[r²SCAN+U+rVV10] Mn2NCl (P-3m1): volume = 17 Å³ per atom
[PBE] Co2MnAl (Fm-3m): volume = 12 Å³ per atom